first transition state in the aqueous cleavage of the B-O bond of B(OH)2-OSi(OH)3 (a cluster model of borosilicate glass) by HF2⁻, 3 further explicit waters, etchant at 1 mol/L, associative path; at this point: B-F forms and H transfer / B3LYP-D4/C-PCM / B-O bond distance (bond to the leaving group) 1.396 angstrom / imaginary-mode frequency ν_i (magnitude) 252 cm^-1 / interatomic distance r(B-F) for the developing bond 1.982 angstrom / angle of the bond being formed to the leaving-group bond 98 deg
Ba-alloyed SrTiO₃ perovskite with 3 Ba on the Sr sublattice per 4 formula units, lowest arrangement found, (001) film at 0% biaxial strain, space group Pm, pseudocubic axes a ≤ b / DFT-PBEsol (remark: not checked against measurements; for one orientation of the dopants) / cell parameter a 3.966 angstrom / b 3.966 angstrom / unit cell parameter c 3.964 angstrom / volume per f.u. 62.34 Å³ / average M–X–M angle between connected octahedra 173.1 deg / maximum deviation from 90° of the angles between lattice vectors 0.1 deg
Au_4 on clean Si(100)-p(2×2) with buckled dimers, lowest form found, unreacted with the surface / r2SCAN+rVV10 (remark: this method missed its lab check; may include a change of the surface itself; rests on an intact structure that is metastable against reacting with the surface) / energy per atom to break the cluster up completely into isolated adatoms on the surface -0.02 eV / detachment energy of one atom to an isolated adatom -0.13 eV
gaseous CFBr2, name: dibromofluoromethyl radical / r2SCAN-D4//ωB97X-D3(BJ) / adiabatic ionisation energy 8.03 eV
neutral N atom interacting with a neutral Xe atom in vacuum, lowest electronic state found, positive if the Xe end is positive / scalar-relativistic r2SCAN / electric dipole moment μ(r = 1.1 Å) 1.40 D / electric dipole moment μ(r = 1.2 Å) 2.05 D / electric dipole moment μ(r = 1.3 Å) 2.54 D / electric dipole moment μ(r = 1.4 Å) 2.89 D / electric dipole moment μ(r = 1.5 Å) 3.14 D / electric dipole moment μ(r = 1.6 Å) 3.31 D
a-InGaZnO (In:Ga:Zn = 3:1:2), Zn atom (with a share of the trapped electrons; neighbours O at 1.98, 1.99 and 2.04 Å; nearest metal Ga at 2.42 Å; 2.37 Å from the defect) at interstitial H (charge -1; as a hydroxyl; nearest metals Zn at 2.4 Å, Zn at 2.4 Å, Zn at 2.5 Å, In at 2.8 Å and In at 2.9 Å) / r2SCAN ΔSCF (remark: not checked against measurements; a learned potential made the glass; metals trap two of the electrons, and in HSE06 such forms are almost never as stable as charge +1; without the cell's charged background, about 0.2 eV higher per unit of positive charge) / Zn 2p core-level shift (CLS) from the mean Zn binding energy in the pristine film -0.16 eV
step in which adsorbed MoO₂Br₂ and adsorbed SiH₃ react to give adsorbed MoO₂Br and adsorbed SiH₃Br on Si-terminated tetragonal MoSi₂(112) / harmonic transition-state theory on RPBE//rev-vdW-DF2 / log10 k_fwd (s⁻¹ per site, unit coverages) at 200 °C 0.5 / log10 k_fwd (s⁻¹ per site, unit coverages) at 300 °C 2.5 / log10 k_fwd (s⁻¹ per site, unit coverages) at 400 °C 3.9
bare Ru(0001), reaction Ru(tmm)(CO)3 → C7H5O3Ru* + H* (by C-H scission; Ru(tmm)(CO)3 = tricarbonyl(trimethylenemethane)ruthenium) at a full inhibitor layer of acetic acid (bound by AcOH → C2H3O2* + ½ H2; 7.6 per nm²), less one molecule per cell,, 1.57 nm² cell / optB88-vdW//r2SCAN+rVV10 (remark: not checked against measurements) / ΔE_TS (vs. separated reactants) 1.74 eV / activation barrier from the adsorbed state 2.32 eV / TS energy on the inhibited surface relative to that on the uninhibited surface, each at its best site 4.46 eV / reaction energy to the adsorbed products, relative to the separated reactants 1.35 eV
underdense amorphous InGaZnO₄ of density 5.24 g/cm³, O atom (bonded to 2 In and 1 Ga; 2.94 Å from the defect) at an O vacancy (charge +2; the missing O was bonded to 2 Ga and 1 Zn; nearest metals Zn at 1.7 Å, Ga at 2.6 Å, Ga at 2.8 Å, Ga at 3.6 Å and Ga at 3.7 Å) / LAK on r2SCAN geometries (remark: such values missed their lab check; a learned potential made the glass; includes a lasting rearrangement of the glass) / ¹⁷O NMR quadrupolar coupling parameter C_Q 3.07 MHz
cubic Ir (Fm3̄m, no. 225), freestanding 0.96 nm (100) film, 5 atomic layers, 300 K, current along [011] / PBEsol on rescaled r2SCAN geometries (remark: not checked against measurements) / G_ball/W (ΔE_F = -0.2 eV) 21.5 G₀/nm / G_ball/W (ΔE_F = -0.1 eV) 21.4 G₀/nm / G_ball/W (ΔE_F = +0.1 eV) 21.2 G₀/nm / G_ball/W (ΔE_F = +0.2 eV) 21.9 G₀/nm
amorphous indium-gallium oxide (1:1 In:Ga), O atom (bonded to 3 In; 3.37 Å from the defect) at an O vacancy holding two H (charge +2; as one H on metal and a hydroxyl; the missing O was bonded to 2 In and 1 Ga; nearest metals Ga at 1.9 Å, In at 2.3 Å, In at 2.3 Å, Ga at 3.6 Å and In at 3.7 Å) / LAK on r2SCAN geometries (remark: such values missed their lab check; a learned potential made the glass) / ¹⁷O NMR quadrupolar coupling parameter C_Q 5.04 MHz
amorphous In-Ga-Zn oxide (In:Ga:Zn = 2:2:1), O atom (bonded to 1 In and 2 Ga at 1.86 to 2.17 Å), defect-free, quenched sample 8 / DFT-r2SCAN (remark: such values missed their lab check; a learned potential made the glass) / ¹⁷O NMR quadrupolar coupling parameter C_Q 5.60 MHz / asymmetry parameter of the nuclear quadrupole interaction 0.14